Computed values

Within r²SCAN on r²SCAN+rVV10 geometries, an antipolar Pbca ZrO₂ (001) slab in vacuum (6 cation layers) (O exchanged for NH on both surfaces at 2 per 53 Å² each, indexed to lattice parameters 10.1, 5.3 and 5.1 Å) (remark: not checked against measurements) is found to have an E_surf (mean of both faces, relative to the crystal and free NH3 and H2O at 0 K) of 2.48 J m-2, a relative energy (references: monoclinic P21/c bulk, free NH₃ and free H₂O, 0 K) of 723.6 meV per cation and an E(parent bulk) − E(monoclinic P21/c bulk) of 39.8 meV per cation.
Within one-shot HSE06 on r²SCAN+rVV10 orbitals and geometries, a free-standing (101) film of 8 cation layers cut from polar orthorhombic (Pca21) Hf0.5Zr0.5O2 (polar axis c, Hf and Zr in alternate planes, at +1.5% biaxial strain, with 1 × (OH⁻ added on the positive face and H⁺ added on the negative face) per 38 Å² cell) (remark: not checked against measurements) is found to have an E_surf (mean of both faces, relative to the equally strained crystal and free H2O at 0 K) of 1.17 J m-2, a relative energy with respect to strain-free bulk monoclinic P21/c and gas-phase H₂O at 0 K of 429.6 meV per cation and an excess energy of the equally strained parent bulk over the zero-strain bulk monoclinic polymorph (P21/c) of 83.3 meV per cation.
a free-standing (100) film of 6 cation layers cut from cubic (fluorite, Fm-3m) CeO2 (at -2% biaxial strain, bare) was studied in one-shot HSE06 on r²SCAN+rVV10 orbitals and geometries (remark: not checked against measurements), where its E_surf (mean of both faces, relative to the equally strained crystal) equals 1.51 J m-2, its energy relative to the bulk cubic (fluorite, Fm-3m) phase without strain equals 463.6 meV per cation and its energy of the equally strained crystal that it was cut from relative to the bulk cubic (fluorite, Fm-3m) phase without strain equals 18.4 meV per cation.